DFT results

| Formula | Space group | System | Functional | Remark | Result |
|---|---|---|---|---|---|
| Mg6Ga2N | Fm-3m | (111) surface, 14.9 Å film | rev-vdW-DF2 | - | D(E) averaged from about 0.2 eV below to about 0.2 eV above E$_F$ 0.415 states/eV per atom |
| Cu$_4$Y$_3$Zn$_2$ | C2/m | - | HSE06 | - | D(E) averaged from about 0.2 eV below to about 0.2 eV above E$_F$ 0.609 states/eV per atom |
| C$_4$HfW$_2$Zr | C2/m | (010) face, 4.7 Å thick | HSE12s | - | D(E) averaged from about 0.2 eV below to about 0.2 eV above E$_F$ 0.369 states/eV per atom |
| Pt8Ni | I4/mmm | - | HSE06 | - | D(E) averaged from about 0.2 eV below to about 0.2 eV above E$_F$ 0.793 states/eV per atom; spin polarization around the Fermi energy -33.22 %; largest local magnetic moment (spin contribution) 1.268 μB |
| Pd5Ag3 | Fmmm | (110) surface, 9.1 Å film | PBEsol | - | D(E) averaged from about 0.2 eV below to about 0.2 eV above E$_F$ 0.899 states/eV per atom |
| NiRu$_2$Sc$_3$Sn$_3$ | - | (10$\bar{1}$0)-cut slab, thickness: approx. 13 Å, indexing: ordered cell, substitution: Ti for outermost Sc | HSE06 | - | D(E) averaged from about 0.2 eV below to about 0.2 eV above E$_F$ 0.488 states/eV per atom |
| AlInLa$_2$Pd$_4$ | P$\bar{3}$m1 | (10$\bar{1}$0) face, 11.7 Å thick | PBEsol | doubtful | D(E) averaged from about 0.2 eV below to about 0.2 eV above E$_F$ 0.574 states/eV per atom |
| CoFe$_2$Ni$_2$Pd | C2/m | (100) face, 7.5 Å thick | PBEsol | - | D(E) averaged from about 0.2 eV below to about 0.2 eV above E$_F$ 1.049 states/eV per atom; spin polarization around the Fermi energy -70.31 %; largest local magnetic moment (spin contribution) 2.968 μB |
| Nb$_2$Ta$_9$ | C2/m | (001) face, 10.9 Å thick | HSE12 | - | D(E) averaged from about 0.2 eV below to about 0.2 eV above E$_F$ 0.911 states/eV per atom |
| In$_2$Mg | C2/c | (001) face, 13.7 Å thick | PBEsol | - | D(E) averaged from about 0.2 eV below to about 0.2 eV above E$_F$ 0.416 states/eV per atom |
| Pt$_5$ScZn$_4$ | P4/mmm | (110) face, 4.1 Å thick | PBEsol | - | D(E) averaged from about 0.2 eV below to about 0.2 eV above E$_F$ 0.439 states/eV per atom |
| Co$_2$NiSi$_3$ | - | (11$\bar{2}$0)-cut slab, ~8 Å thick ({110} of the parent cubic lattice), outermost Co replaced by Mn | LDA | - | D(E) averaged from about 0.2 eV below to about 0.2 eV above E$_F$ 0.644 states/eV per atom |